We ran DFT-r2SCAN on Hg10Zn6TcO17(OH) (P1) (remark: the magnetic order is undecided) and found that its largest atomic moment is 1.66 μB, its magnetisation is 0.00 T, its size of the spin polarisation at Fermi level is 0.00 % and its lead of parallel spins over the best other order is -1 meV per magnetic atom.

We ran DFT-r2SCAN on Hf12Si13 (P2/m) and found that its density is 9.76 g/cm³, its energy above competing phases is 43 meV/atom, its cohesive energy is 6.26 eV/atom and its states at Fermi level is 0.25 per eV per atom.

When a NaLi6Pb8Cl24(1-12) slab (P-1) is calculated with DFT-r2SCAN (remark: perhaps lowered by a distortion), the surface energy is 0.21 J/m2.

We ran the study of adsorption in BEEF-vdW (on RPBE's structures) on a Hf12Re5Os4Ag5(100) slab (P4/m) and found that its spread of the adsorption energy of CO over BEEF-vdW's ensemble is 0.21 eV.